First-principles data

InN₂Y (space group R3̄m, #166) by DFT-r2SCAN -> magnetic moment per atom 0.00 μB per atom
B₂S₄W (space group P6₃/mmc, #194) by MPB, on r2SCAN+rVV10 with the gap of HSE06 -> min. pitch of two adjacent waveguides operating at 1310 nm 1012 nm
As₂Co₂MnZr (space group I4̄2d, #122) by DFT-r2SCAN -> elastic shear modulus 72 GPa, Young's modulus 185 GPa
CaNd₃Te₄ (space group R3̄m, #166), (011̄5) facet by DFT-r2SCAN -> electron work function 2.62 eV